DFT (PBEsol) run on NaAgB2Se4 [I422] finished: E_f = -0.22 eV per atom